First-principles data

compound, space group, system, method, remark, result
InTlF6, R-3, -, DD-r2SCANH, -, calculated energy band gap 7.02 eV
Ti2RuRh5, "I4/mmm, No. 139", -, RPA@r2SCAN, -, ΔE_f -0.55 eV atom⁻¹
BaVO3, "Pm-3m, No. 221", -, LDA (VWN), -, magnetization M 0.05 Bohr magnetons per atom
La4FeCuCo2Ge8, Cm, -3% biaxial strain in the (001) plane, PBEsol, -, electronic density of states near the Fermi level (within about 0.4 eV) 0.553 states/eV per atom; ΔE vs. the undeformed cell 17.86 meV/atom; average in-plane stress (tensile positive) -5.309 GPa
BPH5Br, "Cmc21, No. 36", -, PBEsol+D3, -, electron band mass 1.52 mₑ
Sn3SeTe2, "P-3m1, No. 164", -0.5% uniaxial strain along [0001], LAK, -, ΔE vs. the undeformed cell 0.128 meV/atom; uniaxial stress (tension positive) -0.237 GPa
BaZrTi2O7, C2, -, optB86b-vdW, -, calculated energy band gap 3.81 eV
BiN2F5, "Immm, No. 71", on the lattice of SbN2F5, evGW@r2SCAN, -, calculated energy band gap 8.01 eV
RuCo3Pt2Ni2, "P-4m2, No. 115", at 4 GPa, HISS, -, electronic density of states near the Fermi level (within about 0.2 eV) 0.340 states/eV per atom; spin polarization near the Fermi level -40.37 %; maximum spin magnetic moment on a single atom 2.280 μ_B
W2V2S5Te3, Pm, -1.5% biaxial strain in the (100) plane, r2SCAN+D3(BJ), -, average volume per atom 20.2 Å³ per atom
Bi2TeI, "R-3m, No. 166", -2.4% biaxial strain in the (0001) plane, r2SCAN+D3(BJ), -, calculated direct band gap 0.189 eV
KScC2O6, "R-3, No. 148", -, HSE06, -, calculated energy band gap 5.79 eV
BaAg2IrF8, "P2/m, No. 10", +4.5% biaxial strain in the (100) plane, r²SCAN, -, largest F–ligand distance in the first coordination shell 3.037 angstrom; out-of-plane strain ε_⊥ for the (100) orientation -3.579 %
L10 titanium aluminide, -, -, r2SCAN+rVV10, -, average volume per atom 16.0 Å³ per atom
LaRuC2, "P41, No. 76", -, PBEsol, -, electronic density of states near the Fermi level (within about 0.4 eV) 0.530 states/eV per atom
C7H13Cl2N, "P212121, No. 19", at 0.5 GPa, PBEsol+D3, -, calculated direct band gap 5.047 eV
NbMoAuAl5, Pmm2, -, LDA, -, average volume per atom 15.1 Å³ per atom
Zr2N2Te, "Immm, No. 71", -, SCAN+rVV10, doubtful: it includes the strain energy of another functional's geometry, relative energy vs. the P63/mmc polymorph 41.21 meV/atom
ZrTaSnS6, Cm, +1% biaxial strain in the (001) plane, HSE06+D3(BJ), -, electronic density of states near the Fermi level (within about 0.2 eV) 0.171 states/eV per atom
La2Cu4GeSb3, "P-4m2, No. 115", -, HSE06, doubtful: it includes the strain energy of another functional's geometry, ΔE_f -0.66 eV atom⁻¹
SnPt4S3Se7, "P3m1, No. 156", -0.75% biaxial strain in the (0001) plane, GFN1-xTB (tight binding), doubtful: the result may owe much to the strain of another method's geometry, calculated energy band gap 0.16 eV
MnOsSi2, "P21, No. 4", at 3 GPa, mTASK, -, magnetization M 0.75 Bohr magnetons per atom
Mn4NiGa5, "P4/mmm, No. 123", on the lattice of Mn4NiAl5, WC, -, calculated energy band gap 0.00 eV
Ti2CdI4, "C2/m, No. 12", -0.8% biaxial strain in the (001) plane, SOGGA, -, ΔE vs. the undeformed cell 0.813 meV/atom; average in-plane stress (tensile positive) -0.396 GPa